{"compound": "CsHg2TlTe2Se2", "space_group": "C2", "method": "HSE06 hybrid DFT", "remark": "doubtful: it includes the strain energy of another functional's geometry", "mixing energy relative to CsHg2TlTe4 and CsHg2TlSe4 in the I222 structure [meV per atom]": 5.222}